First-principles data

lithium metastannate [#36], (100)-oriented surface, 15.1 Å film / GGA-PBEsol / ⟨d_NN⟩: 1.923 Å / z_max − z_min of the slab's atomic positions: 13.46 Å / separation of the closest pair of atoms: 1.847 Å
Y4Al2O, (100) film, about 11 Å thick (on the ordered crystal's own axes), with Er for the outermost Y / GGA-PBEsol / ⟨d_NN⟩: 2.601 Å / thickness between the outermost atoms: 9.651 Å / separation between a replacement atom and the closest atom in the rest of the thin film: 2.289 Å
ZnBa, (110)-oriented film, about 11 Å thick, with Zr for the outermost Ba / GGA-PBEsol / ⟨d_NN⟩: 2.992 Å / thickness between the outermost atoms: 7.719 Å / separation between a replacement atom and the closest atom in the rest of the thin film: 2.700 Å
Hf2S3Se [P21/m], sheet, 1 layer / HSE06+D3 / ⟨d_NN⟩: 2.554 Å / thickness between the outermost atoms: 3.032 Å / unit cell dimension a: 3.651 Å / length of lattice vector b: 6.320 Å
In6Ag3Ba2 [#189], (10-10)-oriented surface, 14.9 Å film / r²SCAN / ⟨d_NN⟩: 2.921 Å / z_max − z_min of the slab's atomic positions: 12.32 Å / separation of the closest pair of atoms: 2.666 Å
AlCoFe4, (110)-oriented film, about 8 Å thick, with Ga for the outermost Al / GGA-PBEsol / ⟨d_NN⟩: 2.385 Å / thickness between the outermost atoms: 6.678 Å / separation between a replacement atom and the closest atom in the rest of the thin film: 2.483 Å
Ir2Mo [#141], (001)-oriented surface, 11.5 Å film / r²SCAN / ⟨d_NN⟩: 2.651 Å / z_max − z_min of the slab's atomic positions: 9.566 Å / separation of the closest pair of atoms: 2.624 Å
CuPtSc [#107], (100)-oriented surface, 5.0 Å film / r²SCAN / ⟨d_NN⟩: 2.666 Å / z_max − z_min of the slab's atomic positions: 3.282 Å / separation of the closest pair of atoms: 2.604 Å
ZnAgZr4 [#123], (110)-oriented surface, 9.2 Å film / r²SCAN / ⟨d_NN⟩: 2.887 Å / z_max − z_min of the slab's atomic positions: 7.498 Å / separation of the closest pair of atoms: 2.840 Å
RuK2Br6 [#12], (110)-oriented surface, 11.7 Å film / HSE / ⟨d_NN⟩: 2.679 Å / z_max − z_min of the slab's atomic positions: 9.098 Å / separation of the closest pair of atoms: 2.444 Å
Al3ZnY4 [#123], (110)-oriented surface, 5.0 Å film / r²SCAN / ⟨d_NN⟩: 3.027 Å / z_max − z_min of the slab's atomic positions: 3.263 Å / separation of the closest pair of atoms: 2.941 Å
Zr2B [#160], (11-20)-oriented surface, 6.3 Å film / r²SCAN / ⟨d_NN⟩: 2.385 Å / z_max − z_min of the slab's atomic positions: 4.958 Å / separation of the closest pair of atoms: 1.792 Å
AuPd2Ba [#166], (10-10)-oriented surface, 6.7 Å film / r²SCAN / ⟨d_NN⟩: 2.744 Å / z_max − z_min of the slab's atomic positions: 5.207 Å / separation of the closest pair of atoms: 2.634 Å
Sn3Y, (111)-oriented film, about 11 Å thick, with Pd for the outermost Sn / GGA-PBEsol / ⟨d_NN⟩: 2.783 Å / thickness between the outermost atoms: 7.854 Å / separation between a replacement atom and the closest atom in the rest of the thin film: 2.735 Å
TeSe5 [#5], (100)-oriented surface, 21.1 Å film / GGA-PBEsol / ⟨d_NN⟩: 2.460 Å / z_max − z_min of the slab's atomic positions: 19.58 Å / separation of the closest pair of atoms: 2.325 Å
Ag2Mg4Sr [#136], (001)-oriented surface, 11.4 Å film / r²SCAN / ⟨d_NN⟩: 2.882 Å / z_max − z_min of the slab's atomic positions: 9.116 Å / separation of the closest pair of atoms: 2.779 Å